Simulation summary

When monoclinic BeGeSi29N40 (Pm, No. 6) is calculated with r²SCAN, the ρ is 3.31 g/cc, the energy above the convex hull of competing phases is 41 meV per atom and the cohesive energy is 5.93 eV atom⁻¹.

We ran r2SCAN+rVV10 on anti-K2NiF4-type Sr4Sb2O and found that its ρ is 4.79 g/cc, its energy above the convex hull of competing phases is -78 meV per atom and its cohesive energy is 4.16 eV atom⁻¹.

We ran r²SCAN on trigonal Bi2Zn3B7N7 (P3, No. 143) and found that its ρ is 3.13 g/cc, its energy above the convex hull of competing phases is 103 meV per atom and its cohesive energy is 5.43 eV atom⁻¹.

We ran r²SCAN on orthorhombic ScGe3 (Cmcm, No. 63) and found that its ρ is 5.91 g/cc, its energy above the convex hull of competing phases is 63 meV per atom, its cohesive energy is 4.30 eV atom⁻¹ and its DOS at the Fermi level is 0.31 per eV per atom.

When Sr5(AsO4)3F (P63/m) is calculated with r²SCAN, the ρ is 4.51 g/cc, the energy above the convex hull of competing phases is -21 meV per atom and the cohesive energy is 5.17 eV atom⁻¹.

When Ni2AlB2 (Cmmm) is calculated with r²SCAN, the ρ is 6.03 g/cc, the energy above the convex hull of competing phases is 140 meV per atom, the cohesive energy is 5.29 eV atom⁻¹ and the DOS at the Fermi level is 0.22 per eV per atom.

When cubic KBa3Zn3Al2Si18 (P23, No. 195) is calculated with r²SCAN, the ρ is 3.47 g/cc, the energy above the convex hull of competing phases is 35 meV per atom, the cohesive energy is 3.99 eV atom⁻¹ and the DOS at the Fermi level is 0.29 per eV per atom.

We ran r²SCAN on monoclinic AgCu3Mo2Te8 (C2, No. 5) and found that its ρ is 5.99 g/cc, its energy above the convex hull of competing phases is 45 meV per atom and its cohesive energy is 3.28 eV atom⁻¹.

We ran r2SCAN+rVV10 on Ba7Ti4O15 (I4/mmm) and found that its ρ is 6.08 g/cc, its energy above the convex hull of competing phases is 29 meV per atom and its cohesive energy is 6.35 eV atom⁻¹.

When monoclinic Ra5PS3 (P2_1/m, No. 11) is calculated with r2SCAN+rVV10, the ρ is 5.74 g/cc and the cohesive energy is 4.13 eV atom⁻¹.

When La3AcTi4O14 (R-3m) is calculated with r2SCAN+U, the ρ is 6.10 g/cc and the energy above the convex hull of competing phases is 74 meV per atom.

When monoclinic Zr8Ni32Si16C (C2/m, No. 12) (non-spin-polarized) is calculated with r²SCAN, the ρ is 7.19 g/cc, the cohesive energy is 5.47 eV atom⁻¹ and the DOS at the Fermi level is 0.699 per eV per atom.